{"compound": "diffusion of the pair of substitutional Cl and a vacancy on Ru sites along the Σ5 (210)[001] symmetric tilt grain boundary in CsCl-type RuAl", "method": "DFT (r2SCAN)", "remark": "not checked against measurements", "Em along [1-20] [eV]": 4.32}
{"compound": "extra Pb atom in OSG (SiCOH) in which one quarter of the bridges are CH2", "system": "q = 0, ensemble mean over amorphous models, lowest-energy site in each", "method": "DFT (r2SCAN)", "remark": "this method missed its lab check; the glass is a bond-switching model", "minimum interatomic distance to Pb [Å]": 1.86}
{"compound": "reactant complex of the gas-phase protolysis Sc(N(CH3)2)3 + HI → Sc(N(CH3)2)2I + HN(CH3)2", "system": "total electron spin 0", "method": "PW6B95-D3(BJ)//ωB97X-D3(BJ)", "remark": "not checked against measurements", "ΔH_298 with respect to the isolated reactants [kJ/mol]": -40.3}
{"compound": "Si(111)-H (one H per top Si atom) with Br substituted for H at 5.2 nm⁻²", "system": "one impact of a neutral 25 eV Ar atom, incident along the surface normal, aim point 0.1 Å from the topmost Si, trajectory 0.11 Å from H (1.5 Å above the top) and 0.10 Å from a top Si, T = 0 K, depth measured down from the topmost host atom (negative above)", "method": "r2SCAN molecular dynamics", "remark": "one trajectory, not a mean", "depth of the projectile at t = 35.3 fs [Å]": -1.27, "depth of the projectile at t = 47.2 fs [Å]": -0.67, "depth of the projectile at t = 154.3 fs [Å]": 0.02, "depth of the projectile at t = 260.7 fs [Å]": -1.44, "depth of the projectile at t = 300.9 fs [Å]": -2.64, "depth of the projectile at t = 357 fs [Å]": -4.39}
{"compound": "amorphous Si2N2O with one added Mn atom", "system": "q = +2, EF = Eg/2 above the VBM, average of the lowest-energy sites of all cells", "method": "r2SCAN+rVV10 on r2SCAN geometries", "remark": "not checked against measurements; a learned potential made the glass; the guest binds to a flaw of the glass in some cells", "solution energy with bulk manganese as the reference state [eV]": 1.49, "solution energy relative to a free Mn atom [eV]": -1.96}
{"compound": "clean (-111)-oriented monoclinic HfO2 surface", "system": "Si atom (bonded to 4 H, and to O of the surface) of intact adsorbed SiH4, adsorbed at a surface density of 0.76 × 10¹⁴ per cm²", "method": "PBEsol ΔSCF on r2SCAN+rVV10 geometries", "remark": "its lab check passed, but had no case like this; at best metastable, as a reacted form is lower", "Si 2p3/2 binding energy (referenced to the vacuum level of the adsorbate-free surface, calibrated to one measured line) [eV]": 105.68}
{"compound": "amorphous indium gallium zinc oxide with an atomic ratio of In:Ga:Zn = 1:4:1", "system": "In atom (with a share of the trapped electrons; neighbours O at 2.14, 2.21 and 2.22 Å; nearest metal In at 2.86 Å; 5.94 Å from the defect) at interstitial H (charge -1; as a hydroxyl; nearest metals Ga at 2.4 Å, Ga at 2.5 Å, Ga at 2.6 Å, Ga at 3.0 Å and In at 3.1 Å)", "method": "LAK ΔSCF on r2SCAN geometries", "remark": "not checked against measurements; a learned potential made the glass; metals trap two of the electrons, and in HSE06 such forms are almost never as stable as charge +1; without the cell's charged background, about 0.2 eV higher per unit of positive charge", "ΔBE(In 3d) relative to the In mean in the defect-free film [eV]": -0.16}
{"compound": "dissociation of adsorbed CH3OH into adsorbed CH2OH and H on C6H6-precovered Mo(321) (1.2 C6H6 per nm²)", "system": "surface cell area 1.67 nm²", "method": "RPBE//rev-vdW-DF2", "remark": "the clean surface's cell may differ in width", "transition-state energy relative to that on the clean surface, both referenced to the gas phase [eV]": 0.08}
{"compound": "gaseous AlMe2(NHtBu)", "system": "name: (tert-butylamido)dimethylaluminium", "method": "G0W0@ωB97X-D3(BJ)//ωB97X-D3(BJ)", "remark": "not checked against measurements", "EB of occupied level 8 (numbered from the HOMO, degenerate levels grouped) [eV]": 13.9, "EB of occupied level 9 (numbered from the HOMO, degenerate levels grouped) [eV]": 14.4, "EB of occupied level 10 (numbered from the HOMO, degenerate levels grouped) [eV]": 15.4, "EB of occupied level 11 (numbered from the HOMO, degenerate levels grouped) [eV]": 16.0, "EB of occupied level 12 (numbered from the HOMO, degenerate levels grouped) [eV]": 18.3, "EB of occupied level 13 (numbered from the HOMO, degenerate levels grouped) [eV]": 21.7}
{"compound": "m-zirconium(IV) oxide", "system": "substitutional Si impurity at the Zr site paired with a substitutional Si impurity at the Zr site, charge -1, spin 1/2, about C1 symmetry, nucleus: Zr with 7 O at 2.08 to 2.46 Å, with the most spin", "method": "PBEsol on HSE06 geometries", "remark": "this charge is never the stable one", "atomic spin population (Voronoi partitioning) [electrons]": 0.259}
{"compound": "AuAl2 (gold dialuminide)", "space_group": "Fm-3m, cubic", "system": "substitutional K impurity at the Au site", "method": "DFT (r2SCAN)", "remark": "not checked against measurements", "heat of solution of potassium (references: bulk K and bulk Au) [eV]": 5.50}
{"compound": "amorphous Si2N2O with 1.7 NH2, 3.4 OH and 3.4 NH per nm²", "system": "etch step (*N)(*O)2SiF + HCl(g) → (*O)2SiClF···*NH (HCl adding across the Si-N back bond), at the Si that starts bonded to F at 1.59, O at 1.62, O at 1.62 and N at 1.70 Å, 1.18 nm² cell", "method": "HSE06-D3(BJ)//r2SCAN+rVV10", "remark": "not checked against measurements; one patch of a glass that a learned potential made; one site of one small amorphous model; the surface is metastable, as it has a lower form", "net energy change from non-interacting reactants to product at the preferred site among those tested [eV]": -0.27}
{"compound": "a-In-Zn-O (cation ratio In:Zn = 2:1)", "system": "nearest metal to an H on metal at two interstitial H from a split H2 (charge 0)", "method": "DFT (r2SCAN)", "remark": "such values missed their lab check; a learned potential made the glass", "mean absolute ⁶⁷Zn quadrupolar coupling constant C_Q over 4 sites where that atom is Zn [MHz]": 18.1, "lower end of the range of ⁶⁷Zn C_Q magnitudes across 4 sites occupied by zinc [MHz]": 14.9, "maximum absolute nuclear quadrupole coupling constant C_Q of zinc-67 among 4 sites where that atom is zinc [MHz]": 21.9, "variability (1 SD) in the magnitude of the ⁶⁷Zn QCC (C_Q) across 4 Zn-occupied sites [MHz]": 3.5}
{"compound": "hydroxylated ZnO (wurtzite) (0001), 5.6 bridging OH/nm^2", "system": "reaction O-H* + In(acac)3 → O-In(acac)2* + Hacac (first ligand exchange), 1.08 nm² surface cell", "method": "HSE06-D3(BJ)//r2SCAN+rVV10", "remark": "r2SCAN+rVV10 missed its lab check on barriers; a higher saddle may lie on the way; the polar slab has an unscreened field", "overall kinetic barrier for reaction and desorption (largest cumulative climb between any state and a later one) [eV]": 2.04}
{"compound": "TiAl3 (titanium trialuminide)", "space_group": "I4/mmm, tetragonal", "system": "vacancy-mediated migration of W, from substitutional W on the Al sublattice plus an Al vacancy, the most stable pair having W on an Ti site", "method": "PBEsol on r2SCAN geometries", "remark": "the same calculation in r2SCAN missed its lab check; a lower, disordered structure isn't counted; an upper bound", "activation energy of diffusion at a fixed vacancy concentration [eV]": 0.80}
{"compound": "clean AlAs(110)", "system": "neutral P atom on As's site, 1.36 nm² cell", "method": "r2SCAN+rVV10", "remark": "this method missed its lab check", "surface segregation energy referenced to layer 6, negative if favored [eV]": 0.17, "segregation energy from the 6th to the 2nd atomic layer, negative if favorable [eV]": 0.00, "E_seg(6→3), negative = favourable [eV]": 0.03, "segregation energy from the sixth to the fourth atomic layer, negative if favourable [eV]": 0.00}
{"compound": "an O vacancy near the interface of amorphous ZrO2 on amorphous SiO2", "system": "4.1 Å into the amorphous SiO2 from interface 2, at a site bonded to 2 Si", "method": "TASK", "remark": "one site in one model; not converged with the cell's size; the same calculation in HSE06 missed its lab check", "(+2/0) charge transition level above the a-ZrO2 VBM [eV]": 1.87}
{"compound": "4H-carborundum", "system": "Pt interstitial, 4H polytype, charge +1, spin 1/2, about C1 symmetry, nucleus: Si with 3 C at 1.79 to 2.03 Å and 1 Pt at 2.14 Å, 2.95 Å from the atom with the most spin", "method": "PBEsol on HSE06 geometries", "atomic spin population (Voronoi partitioning) [electrons]": 0.016}
{"compound": "first transition state for acid hydrolysis with H3O⁺ of the Si-O bond between Si(OSiH3)F2 and OSiH3 in a SiO2 cluster model, in water", "system": "6 further explicit waters, etchant at 1 mol/L, associative path; at this point: Si-O forms", "method": "ωB97M-V/SMD//B3LYP-D4", "Si(central)–O(leaving) Wiberg index": 0.76, "partial charge on the central Si from IAO population analysis [e]": 2.01, "IAO charge q(O) of the leaving atom [e]": -1.01, "Wiberg bond index of the forming Si–O bond": 0.21}
{"compound": "Ruddlesden-Popper-type Sr4Hf3O10", "system": "monodomain epitaxial (001) film, misfit strain +2%, P21/c symmetry, a ≤ b in the ideal RP setting, at 0 K and constant strain", "method": "DFT-LDA", "remark": "not checked against measurements; the Ruddlesden-Popper cell can't hold tilts that may lower it", "relative permittivity normal to the film between −1 and +1 MV/cm": 17.9, "P(1 MV/cm) − P(0) along the film normal [μC/cm²]": 1.49, "out-of-plane Wst at 1 MV/cm [J/cm³]": 0.75}
{"compound": "fivefold site of ScF3(100)", "system": "reaction Sc* + 3 F* + 2 NH3(g) → Sc vacancy + ScF(NH2)2(g) + 2 HF(g) at a top Sc atom (originally bonded to 5 F), 1.62 nm² surface cell", "method": "RPBE//r2SCAN+rVV10", "remark": "r2SCAN+rVV10 missed its lab check on which materials etch; includes a rearrangement of the surface; the vacancy's form may be peculiar to r2SCAN+rVV10", "total reaction energy per atom removed [eV]": 7.27}
{"compound": "reaction Ir(MeCp)(chd)* → Ir(MeCp)* + chd* on Ir(211) precovered with 5.5 H per nm²", "system": "1.82 nm² cell, chd: 1,3-cyclohexadiene", "method": "harmonic transition-state theory on rev-vdW-DF2", "remark": "this method missed its lab check on clean surfaces' barriers; may be too fast, as any rise to the separated fragments isn't counted", "log10(sr) at 300 °C, with sr the reactive sticking coefficient without blocking by the layer": 0.0}
{"compound": "wurtzite AlN", "space_group": "P63mc", "system": "Cd on Al's site, charge 0, spin 1/2, about C3v symmetry, nucleus: N with 4 Al at 1.91 to 1.92 Å, 5.22 Å from the atom with the most spin", "method": "hybrid DFT (HSE06)", "¹⁴N Fermi contact hyperfine constant [MHz]": 2.30, "axial part b of the ¹⁴N hyperfine interaction (A∥ = a_iso + 2b) [MHz]": 0.71, "¹⁴N quadrupole coupling constant e²qQ/h [MHz]": 0.17, "electric field gradient asymmetry parameter": 0.00, "atomic spin population (Voronoi partitioning) [electrons]": 0.013, "s-projected spin magnetization within the atom's PAW sphere [electrons]": 0.001}
{"compound": "BAs (boron monoarsenide)", "space_group": "F-43m, cubic", "system": "under uniaxial compression along [100], all other stress components relaxed", "method": "DFT (r2SCAN)", "lowest vibrational frequency of a small supercell strained 20% in compression (rigid translations removed, imaginary shown as negative) [THz]": 4.23}